DFT results

With r²SCAN, we obtain for the C6 Hf5 Nb1 (010) surface (C2/m) (14.7 Å slab) (remark: doubtful: it includes the strain energy of another functional's geometry) a surface energy σ of 3.8 J m-2. With PBE, we obtain for the Al2 Co1 Ni1 (100) surface (P2₁) (9.2 Å slab) a surface energy σ of 1.8 J m-2. Calculations on the Al1 As3 Ga2 (112̄0) surface (P3m1) (10.0 Å slab) with r²SCAN+rVV10 (remark: doubtful: it includes the strain energy of another functional's geometry) yield a surface energy σ of 0.9 J m-2. With PBE, we obtain for the phenacite-type germanium nitride (0001) surface (6.2 Å slab) a surface energy σ of 1.9 J m-2. Calculations on the In1 N6 Sc5 (100) surface (C2/m) (4.8 Å slab) with PET-MAD-S 1.6 (machine-learned potential) yield a surface energy σ of 3.3 J m-2. Calculations on the ordered PbSe₀.₆Te₀.₄ (100) surface (C2/m) (6.5 Å slab) with PBE yield a surface energy σ of 0.4 J m-2. In experiments on SiO2 (amorphous), the mean surface energy is 0.27 J/m² (surface enthalpy). With PBEsol, we obtain for the (001) face of low cristobalite (silica) (8.8 Å slab) a surface energy σ of 2.1 J m-2. Calculations on the Ga4 Na1 (100) surface (I4/mmm) (4.2 Å slab) with PBEsol yield a surface energy σ of 0.7 J m-2.